1. the reaction Ru(PhEt)* + O* → Ru* + cyclo[C(CH2CH3)CH(O)CHCHCHCH]* on Ru(10-15), PhEt: ethylbenzene: harmonic transition-state theory on rev-vdW-DF2 (remark: this method missed its lab check on barriers; the barrier may be too low, as DFT didn't follow the whole path; a much lower path may exist; only an estimate, as no saddle converged) common logarithm of the rate constant of the forward reaction in s⁻¹ per site, at 200 °C and unit coverages -19.4, common logarithm of the rate constant of the forward reaction in s⁻¹ per site, at 300 °C and unit coverages -13.5, common logarithm of the rate constant of the forward reaction in s⁻¹ per site, at 400 °C and unit coverages -9.4, log10(k_rev/s⁻¹) at 300 °C, per site at unit coverages 2.4
2. methyl-terminated amorphous SiO2 with residual OH (2.8 Si-CH3 and 1.4 OH per nm²), a model of SiOCH, reaction O-H* + Ru(tmm)(CO)3 → O-Ru(CO)3(tmm·H)* (Ru(tmm)(CO)3 = tricarbonyl(trimethylenemethane)ruthenium) at a full inhibitor layer of tris(dimethylamino)(methyl)silane (bound by SiMe(NMe2)3 + H* → SiC5H15N2* + C2H7N; 0.7 per nm²), cell footprint 1.45 nm²: rev-vdW-DF2//r²SCAN+rVV10 (remark: not checked against measurements; one patch of a glass that a learned potential made; the slab may have a lower form) ΔE_TS (vs. separated reactants) 1.31 eV, activation barrier relative to the adsorbed state 1.81 eV, E_TS(inhibited) − E_TS(uninhibited), each at its best site 0.85 eV, ΔE, separated reactants → adsorbed products 0.45 eV
3. clean Mo(110), reaction Mo(PhEt)2 → C16H19Mo* + H* (by C-H scission; Mo(PhEt)2 = bis(ethylbenzene)molybdenum) at a full inhibitor layer of bis(dimethylamino)dimethylsilane (bound by SiMe2(NMe2)2 → SiC6H17N2* + ½ H2; 2.0 per nm²), less one molecule per cell,, cell footprint 1.54 nm²: rev-vdW-DF2//r²SCAN+rVV10 (remark: not checked against measurements; a spectator ligand has slipped on or left its metal) activation barrier relative to the adsorbed state 0.03 eV
4. [MoO2(C6H6O7)(OH)]- in aqueous media, octahedral, singlet, ligand bound by 1 alcohol O and 2 carboxyl O, protonated at carboxyl O ×2; ligand, in any protonation state: citrate: ωB97M-V/SMD//B3LYP-D4 with 12 explicit outer waters Σq_IAO(outer H2O) -0.10 e
5. corundum (Al2O3), gallium-on-aluminum substitution (Ga_Al), charge +1, spin 1/2, about C1 symmetry, nucleus: Al with 6 O at 1.85 to 1.97 Å, 3.33 Å from the atom with the most spin: r²SCAN on HSE06 geometries net spin within the atom's Voronoi cell -0.002 electrons
6. InN in P6_3mc, hexagonal, C substituting for In at an IDB*-type inversion domain boundary on (10-10), q = +1: DFT (r2SCAN) (remark: not checked against measurements) segregation energy at the site closest to the fault plane (negative = bound) -0.229 eV
7. diamond cubic Si in Fd-3m, N on Si's site next to interstitial O, charge 0, C1 symmetry, local vibrational mode: the 2nd highest of 4: DFT (r2SCAN) fraction of the mode's kinetic energy localized on the defect's N atom 0.77, mode KE fraction on one Si (1.62 Å from defect O) 0.12, mode KE fraction on one Si (1.81 Å from defect N) 0.08, angle of the mode eigenvector to a ⟨110⟩ axis at the defect's nitrogen atom 3 °
8. amorphous Ga-Zn oxide (Ga:Zn = 1:2), Zn atom (with a share of the trapped electrons; neighbours O at 1.94 and 2.09 Å; nearest metal Zn at 2.36 Å; 2.7 Å from the defect) at interstitial H (charge -1; as a hydroxyl; nearest metals Zn at 2.4 Å, Ga at 2.4 Å, Zn at 2.4 Å, Zn at 2.7 Å and Zn at 2.7 Å): LAK ΔSCF on r²SCAN geometries (remark: not checked against measurements; a learned potential made the glass; metals trap two of the electrons, and in HSE06 such forms are almost never as stable as charge +1; without the cell's charged background, about 0.2 eV higher per unit of positive charge) Zn 2p core-level binding energy shift relative to the Zn average in the defect-free film 0.20 eV
9. NiSi2 in Fm-3m, cubic, free-standing (100) nanofilm (thickness 2.87 nm), 21-atomic-layer slab, Si termination on both surfaces, 300 K, current ∥ [011]: DFT (r2SCAN) (remark: not checked against measurements) ballistic conductance per width G/W at -0.2 eV relative to the Fermi level 18.5 G₀/nm, ballistic conductance per width G/W at -0.1 eV relative to the Fermi level 20.0 G₀/nm, ballistic conductance per width G/W at +0.1 eV relative to the Fermi level 22.8 G₀/nm, ballistic conductance per width G/W at +0.2 eV relative to the Fermi level 23.0 G₀/nm
10. clean W(110), surface W atom (bonded to 10 W, and to Cl of the adsorbate; level with the adsorbate-free surface's top heavy atom; one of 2 alike) beside reacted MoO2Cl2 (split into ClMoO2 (on W) and Cl (on W)), 0.88 nm⁻² coverage: RPBE ΔSCF on r²SCAN+rVV10 geometries (remark: its lab check passed, but had no case like this; other products may be lower) W 4f7/2 BE (vs. E_F, one-point calibration to experiment) 31.22 eV, W 4f7/2 binding energy shift relative to the substrate peak -0.17 eV
11. dissociative electron capture by gaseous Co(CO)(NO)(PF3) to form the Co(NO)(PF3)⁻ anion and neutral CO: r²SCAN-D4//ωB97X-D3(BJ) (remark: not checked against measurements) thermochemical threshold E_th(0 K) 0.46 eV
12. gas-phase protolysis Ir(EtCp)(cod) + HI → Ir(cod)I + EtCpH, EtCpH: 1-ethylcyclopentadiene, cod: 1,5-cyclooctadiene: transition-state theory with Eckart tunneling on ωB97M-V//ωB97X-D3(BJ) (remark: this method missed its lab check on rates) log10 rate constant (cm3 molecule-1 s-1, 100 °C, high-P limit) -23.9, log10 rate constant (cm3 molecule-1 s-1, 200 °C, high-P limit) -21.8, log10 rate constant (cm3 molecule-1 s-1, 300 °C, high-P limit) -20.4, log10 rate constant (cm3 molecule-1 s-1, 400 °C, high-P limit) -19.5